formula, case, functional, remark, result
oxygen vacancy (V_O) close to the interface between amorphous HfO2 and amorphous SiO2 (model 2), "5.3 Å into the amorphous SiO2 from interface 1, total charge 0, reaction: Si-Si + H2O → Si-OH + H-Si", hybrid DFT (HSE06), one path at one site in one model; not checked against measurements, relative energy of the initial state (zero: separated neutral site and H2O gas molecule) -0.06 eV; E_TS relative to neutral site + H2O(g) 0.93 eV; ΔE_FS vs. neutral site + H2O(g) -1.76 eV
regular Al–O bond in the interfacial region of Al2O3 on 4H-SiC(0001), "1.3 Å into the amorphous Al2O3 from interface 1, the Si face, (0001), of 4H-SiC against Al2O3, total charge 0, reaction: Al-O + H2O → Al-OH + H-O", RPBE, one path at one site in one model; an end point may not be fully relaxed; not checked against measurements, relative energy of the initial state (zero: separated neutral site and H2O gas molecule) 0.57 eV; ΔE_FS vs. neutral site + H2O(g) 1.37 eV
an O vacancy near the interface of nitrided SiO2 on the polar faces of 4H-SiC, "0.6 Å into the amorphous SiO2 from interface 2, the C face, (000-1), of 4H-SiC against nitrided SiO2, total charge 0, reaction: Si-C + H2O → Si-OH + H-C", RPBE, one path at one site in one model; an end point may not be fully relaxed; may include a change elsewhere in the stack; the path dips below its start; not checked against measurements, relative energy of the initial state (zero: separated neutral site and H2O gas molecule) 1.20 eV
regular Si-N bond near the interface of Si4O5N2 on Si(001), "0.9 Å into the Si from interface 1, total charge 0, reaction: Si-N + H2O → Si-OH + H-N", DFT (r2SCAN), one path at one site in one model; an end point may not be fully relaxed; not checked against measurements, relative energy of the initial state (zero: separated neutral site and H2O gas molecule) -0.38 eV; E_TS relative to neutral site + H2O(g) 3.34 eV; ΔE_FS vs. neutral site + H2O(g) 1.12 eV